Computed values

crystal & space group & system & theory & remark & result \\
\hline
Fe₂Sc₂O₇ & #227 & - & r2SCAN+U & - & rms displacement along one axis at 298 K (Fe) 0.060 Å; rms displacement along one axis at 298 K (Sc) 0.101 Å; rms displacement along one axis at 298 K (O) 0.085 Å \\
ZnMnAl₄Se₈ & #5 & - & r2SCAN and HSE06 & signs depend on the cell's orientation & piezoelectric strain coefficient (d34) 2.4 pC/N; piezoelectric strain coefficient (d36) 0.0 pC/N \\
pyrochlore Y₂Pt₂O₇ & - & electron carriers & r2SCAN+SOC & - & Seebeck coefficient at 900 K (doping 1e+18 per cm³) -709 μV/K; Seebeck coefficient at 900 K (doping 1e+19 per cm³) -511 μV/K; Seebeck coefficient at 900 K (doping 1e+20 per cm³) -314 μV/K; Seebeck coefficient at 900 K (doping 1e+21 per cm³) -133 μV/K \\
HoAl₃ & #221 & - & hybrid DFT (HSE06) & - & undoped Seebeck coefficient (300 K) 0 μV/K; undoped Seebeck coefficient (600 K) 0 μV/K; undoped Seebeck coefficient (900 K) -1 μV/K \\
HfZrTiNi₃PdAs₄ & #6 & - & r2SCAN+SOC & The undoped crystal's own electrons and holes change the coefficient by 10 μV/K or more up to 10²⁰ per cm³ at 300 K, up to 10²¹ at 600 K and up to 10²¹ at 900 K, and the second set's often at heavier doping and lower temperature too. Those values, of which some even have their sign reversed, hang on the overlap, and on giving electrons and holes the same relaxation time. r2SCAN can close a real gap. HSE06 gives these bands no gap & undoped Seebeck coefficient (third, 300 K) -14 μV/K; undoped Seebeck coefficient (third, 600 K) -54 μV/K; undoped Seebeck coefficient (third, 900 K) -85 μV/K \\
Mg₃MnTe₄ & #31 & at 300 K & r2SCAN+rVV10 & - & lattice thermal conductivity (a) 8.4 W/(m K); lattice thermal conductivity (b) 8.6 W/(m K); lattice thermal conductivity (c) 9.4 W/(m K) \\
Cu₂(PO₄)F & #15 & - & DFT (r2SCAN) & - & rms displacement at 298 K (Cu, a) 0.080 Å; rms displacement at 298 K (Cu, b) 0.109 Å; rms displacement at 298 K (Cu, c) 0.084 Å; rms displacement at 298 K (P, a) 0.065 Å; rms displacement at 298 K (P, b) 0.063 Å; rms displacement at 298 K (P, c) 0.065 Å \\
CrSbS₄ & #12 & - & r2SCAN+rVV10 & - & mean on site force constant (Cr) 196 N/m; mean on site force constant (Sb) 224 N/m; mean on site force constant (S) 133 N/m \\
Y₂V₂O₇ & #2 & at 300 K & r2SCAN+U & - & frequency below which heat is carried in 100 nm grains (50%) 72 cm-1; frequency below which heat is carried in 100 nm grains (90%) 192 cm-1 \\
Zr₅AlSn₃ & #193 & - & PBEsol+SOC & - & resistivity rise at 300 K 0.36 % per K; resistivity at 77 K 12 μΩ cm; resistivity of 8nm wire along best of three axes at 300 K 39 μΩ cm; current weighted mean free path at 300 K 3.5 nm; Drude lifetime at 300 K 9.7 fs; electronic thermal conductivity by Wiedemann Franz at 300 K 11 W/(m K) \\
CeHf₇O₁₆ & #2 & positive charge carriers (holes) & hybrid DFT (HSE06) & - & Seebeck coefficient at 900 K (doping 1e+18 per cm³) 748 μV/K; Seebeck coefficient at 900 K (doping 1e+19 per cm³) 550 μV/K; Seebeck coefficient at 900 K (doping 1e+20 per cm³) 351 μV/K; Seebeck coefficient at 900 K (doping 1e+21 per cm³) 150 μV/K \\
β-MgAgSb & - & - & r2SCAN+SOC & The undoped crystal's own electrons and holes change the coefficient by 10 μV/K or more up to 10²¹ per cm³ at 300 K, up to 10²¹ at 600 K and up to 10²¹ at 900 K, and the second set's often at heavier doping and lower temperature too. Those values hang on the overlap, and on giving electrons and holes the same relaxation time. r2SCAN can close a real gap. HSE06 gives these bands no gap & undoped Seebeck coefficient (a, 300 K) 11 μV/K; undoped Seebeck coefficient (a, 600 K) 20 μV/K; undoped Seebeck coefficient (a, 900 K) 25 μV/K; undoped Seebeck coefficient (c, 300 K) -2 μV/K; undoped Seebeck coefficient (c, 600 K) -6 μV/K; undoped Seebeck coefficient (c, 900 K) -11 μV/K \\